Calculated properties

r2SCAN shifted to the HSE06 gap+SOC gives BaPb2Cl6 (P-31m) a refractive index at long wavelengths of 1.88, an electronic permittivity of 3.54, a refractive index at 589 nm of 1.94, a birefringence at long wavelengths of 0.039, a birefringence at 589 nm of 0.043 and a Abbe number of 20.